Simulation summary

rock salt GaN with compensating vacancies on 4.17% of the cation sites and compensating vacancies on 4.17% of the N sites, fully relaxed Ga₄₆N₄₆ supercell
functional: r²SCAN+rVV10
lattice constant a: 4.239 Å

Lu₃BC₃ (Cmcm, no. 63), c > b > a
functional: DFT (r2SCAN)
lattice constant a: 4.957 Å
lattice constant b: 4.981 Å
lattice constant c: 15.669 Å

polar orthorhombic (Pca21) ZrO2 with Al on 6.25% of the cation sites and Ta on 6.25% of the cation sites, stress-free, one quasi-random Zr28Al2Ta2O64 cell
functional: DFT (LDA)
remark: not checked against measurements
lattice constant a: 5.208 Å
lattice constant b: 4.977 Å
lattice constant c: 5.005 Å

wurtzite AlN alloyed with Gd at 16.7% of the cation sites, (0001) layer biaxially strained by -1%, one Al₄₀Gd₈N₄₈ quasirandom cell, no configurational averaging
functional: DFT-PBEsol
remark: not checked against measurements
lattice constant a: 3.202 Å
lattice constant c: 5.144 Å